Task: estimate the PET-OMat-S (machine-learned potential) result for NiRh2Ga3 (#123).
Answer: formation energy per atom -0.54 eV/atom

Task: estimate the PET-OMat-S (machine-learned potential) result for Cu2CdSnSe2Te2 (#42).
Answer: formation energy per atom -0.29 eV/atom

Q: What does SCAN give for Ti3NbW2Al2 (#107) (remark: doubtful: it includes the strain energy of another functional's geometry)?
A: The formation energy per atom is -0.29 eV/atom.

Q: What does DFT-PBEsol give for Sr4AsP (Cmcm)?
A: The formation energy per atom is -0.85 eV/atom.

Q: What does vdW-DF-cx give for Mg2AsN3 (#36) (remark: doubtful: it includes the strain energy of another functional's geometry)?
A: The formation energy per atom is -0.67 eV/atom.

Task: estimate the vdW-DF-C09 result for ordered Mg0.5Cd0.5Se (#115).
Answer: formation energy per atom -0.90 eV/atom

Task: estimate the DFT-PBEsol result for W4C2SiGe (#187).
Answer: formation energy per atom 0.04 eV/atom

Task: estimate the DFT (LDA) result for CaMgHf2O6 (#44) (remark: doubtful: it includes the strain energy of another functional's geometry).
Answer: formation energy per atom -3.63 eV/atom

Task: estimate the SOGGA result for YZrSnC (#186).
Answer: formation energy per atom -0.77 eV/atom

Task: estimate the DFT-r2SCAN result for NbNiSn (F-43m).
Answer: formation energy per atom -0.19 eV/atom

Q: What does DFT (LDA) give for L21 Ni2CuSb?
A: The formation energy per atom is -0.13 eV/atom.

Q: What does DFT (LDA) give for Ti5Co (#65) (remark: doubtful: it includes the strain energy of another functional's geometry)?
A: The formation energy per atom is -0.12 eV/atom.

Q: What does PET-MAD-S 1.6 (machine-learned potential) give for Hf2ZrN2 (#160)?
A: The formation energy per atom is -1.58 eV/atom.

Q: What does DFT-r2SCAN give for TaHfW4Mo2 (#115)?
A: The formation energy per atom is -0.05 eV/atom.

Q: What does PET-OMAD-S (machine-learned potential) give for MgHg6Te7 (#160)?
A: The formation energy per atom is -0.23 eV/atom.

Q: What does LAK give for InGaAl2Sb4 (P-4m2)?
A: The formation energy per atom is -0.27 eV/atom.

Task: estimate the PBEsol+D3(BJ) result for Ca3MgAs2N6 (#1) (remark: doubtful: it includes the strain energy of another functional's geometry).
Answer: formation energy per atom -0.73 eV/atom

Q: What does DFT-r2SCAN give for InGa2P3 (#186)?
A: The formation energy per atom is -0.43 eV/atom.

Q: What does r²SCAN+rVV10 give for SrNiAuGa (R3m)?
A: The formation energy per atom is -0.45 eV/atom.

Q: What does DFT-PBEsol give for Ti3VAl2C2 (#156)?
A: The formation energy per atom is -0.72 eV/atom.

Q: What does DFT-r2SCAN give for GeHfN2O (#8)?
A: The formation energy per atom is -1.33 eV/atom.

Task: estimate the DFT-HSE06 result for Ni8LiCu3 (#164).
Answer: formation energy per atom -0.03 eV/atom

Q: What does vdW-DF-cx give for Pb4SnS4Se (R-3m)?
A: The formation energy per atom is -0.62 eV/atom.

Task: estimate the DFT-r2SCAN result for KLaIn2I6 (#146).
Answer: formation energy per atom -1.38 eV/atom

Q: What does PET-OMat-S (machine-learned potential) give for In5AlN3P3 (#156)?
A: The formation energy per atom is -0.08 eV/atom.

Q: What does PET-OMat-S (machine-learned potential) give for NiLi3 (P4/mmm)?
A: The formation energy per atom is 0.05 eV/atom.

Task: estimate the DFT-r2SCAN result for PtPd2In (#123).
Answer: formation energy per atom -0.46 eV/atom

Q: What does DFT-PBEsol give for PbSnSSe (#11)?
A: The formation energy per atom is -0.50 eV/atom.

Q: What does DFT (LDA) give for NaAg2BiBr3Cl3 (#1)?
A: The formation energy per atom is -1.08 eV/atom.

Task: estimate the DFT-PBEsol result for Ru3As7P5 (P1).
Answer: formation energy per atom -0.30 eV/atom

Task: estimate the DFT-HSE06 result for RuAgZn2 (#225).
Answer: formation energy per atom 0.00 eV/atom

Q: What does SCAN+rVV10 give for In3GaSbPAs2 (Cm)?
A: The formation energy per atom is -0.22 eV/atom.